DFT results

SCAN run on Pt₇Rh (No. 123) (remark: doubtful: it includes the strain energy of another functional's geometry) finished: E_f = 0.0 eV per atom
PET-OMAD-S (machine-learned potential) run on alpha-quartz SiO₂, +1% biaxial strain in the (0001) plane finished: lowest optical phonon frequency at Γ (imaginary shown as negative) = 118.6 1/cm
GGA-PBE run on GeSi5N8 (Pm), +1% uniaxial strain along [100] finished: calculated direct gap Eg,dir = 4.046 eV
GGA-PBE run on OsPb (P213) finished: E_f = 1.2 eV per atom